Simulation summary

Task: estimate the HSE06+D3 result for Na2TeI6 in R-3.
Answer: volumetric mass density 4.325 g/cm^3, mean nearest-neighbour distance 2.998 Å, a-axis lattice constant 7.741 Å, unit-cell edge length c 20.76 Å and average distance from Na to its 6 nearest neighbors 3.203 Å

Q: What does r²SCAN give for NiZr in I4/mmm?
A: The volumetric mass density is 7.659 g/cm^3, the mean nearest-neighbour distance is 2.679 Å, the a-axis lattice constant is 6.459 Å, the unit-cell edge length c is 12.47 Å and the average distance from Zr to its 8 nearest neighbors is 2.772 Å.